{"formula": "TaTi3C4", "sg": "Cmmm", "case": "neutral C vacancy (V_C) (next to 1 Ta and 5 Ti), 48-atom cell, from the pure elements", "xc": "DFT-PBEsol", "remark": "doubtful", "formation energy E_f [eV]": 0.71}
{"formula": "Zr4AlGe7", "sg": "C2", "case": "neutral Ge vacancy (V_Ge) (site 1 of 5), 48-atom cell, from the pure elements", "xc": "DFT-HSE06", "remark": "doubtful: it includes the strain energy of another functional's geometry", "formation energy E_f [eV]": 2.43}
{"formula": "VW2CN2", "sg": "P-6m2", "case": "neutral N antisite on the C site (N_C), 24-atom cell, from the pure elements", "xc": "PET-OMat-S (machine-learned potential)", "formation energy E_f [eV]": 0.00}
{"formula": "Sr2ZrAlO6", "sg": "Fm-3m", "case": "neutral Sr antisite on the Zr site (Sr_Zr), 40-atom cell, from the pure elements", "xc": "DFT-r2SCAN", "formation energy E_f [eV]": 10.14}